{"compound": "Y2GeSnO7", "space_group": "Cm", "system": "ε_biax = -2.25% in the (010) plane, all other strains zero", "method": "GGA-PBE", "strain energy [meV/atom]": 12.06, "half-trace of the in-plane stress tensor (compression negative) [GPa]": -5.667}
{"compound": "CaSrO4", "space_group": "I422", "system": "+1.5% uniaxial strain along [001]", "method": "r²SCAN", "strain energy [meV/atom]": 1.966, "uniaxial stress σ (positive in tension) [GPa]": 3.322}
{"compound": "rock-salt strontium monotelluride", "system": "-1.2% (111) biaxial strain", "method": "CHGNet 0.3.0 (machine-learned potential)", "strain energy [meV/atom]": 0.631, "half-trace of the in-plane stress tensor (compression negative) [GPa]": -0.226}
{"compound": "Al4P3As", "space_group": "I-42m", "system": "+0.5% biaxial strain in the (001) plane", "method": "MACE-MPA-0 (machine-learned potential)", "strain energy [meV/atom]": 0.380, "half-trace of the in-plane stress tensor (compression negative) [GPa]": 0.570}
{"compound": "Bi3Te2Se", "space_group": "P3m1", "system": "ε_biax = +1% in the (0001) plane, all other strains zero", "method": "GFN1-xTB (tight binding)", "strain energy [meV/atom]": 2.347, "half-trace of the in-plane stress tensor (compression negative) [GPa]": 1.208}
{"compound": "RuRhCo2Al4", "space_group": "Pmm2", "system": "+1.5% axial strain in the [001] direction", "method": "MACE-MPA-0 (machine-learned potential)", "strain energy [meV/atom]": 2.546, "uniaxial stress σ (positive in tension) [GPa]": 4.296}
{"compound": "MnP-type platinum monosilicide", "system": "strained +3.6% in shear between [100] and [001]", "method": "PET-OMat-S (machine-learned potential)", "strain energy [meV/atom]": 5.883, "shear stress τ [GPa]": 3.415}
{"compound": "alpha-trigermanium tetranitride", "system": "ε_biax = -2.4% in the (0001) plane, all other strains zero", "method": "PET-OMAD-S (machine-learned potential)", "strain energy [meV/atom]": 19.11, "half-trace of the in-plane stress tensor (compression negative) [GPa]": -10.63}
{"compound": "vacancy-ordered double perovskite cesium hexaiodostannate(IV)", "system": "+2% axial strain in the [001] direction", "method": "r²SCAN", "strain energy [meV/atom]": 0.512, "uniaxial stress σ (positive in tension) [GPa]": 0.196}
{"compound": "Ni4AgCuSn2", "space_group": "P4/mmm", "system": "-1% (100) biaxial strain", "method": "SevenNet-l3i5 (machine-learned potential)", "strain energy [meV/atom]": 1.543, "half-trace of the in-plane stress tensor (compression negative) [GPa]": -1.791}
{"compound": "ordered SnS0.5Se0.5", "space_group": "Amm2", "system": "ε_biax = -1.5% in the (001) plane, all other strains zero", "method": "rev-vdW-DF2", "strain energy [meV/atom]": 4.984, "half-trace of the in-plane stress tensor (compression negative) [GPa]": -2.094}
{"compound": "ordered TaAs0.5P0.5", "space_group": "Imm2", "system": "+0.75% axial strain in the [100] direction", "method": "GGA-PBE", "strain energy [meV/atom]": 0.626, "uniaxial stress σ (positive in tension) [GPa]": 1.717}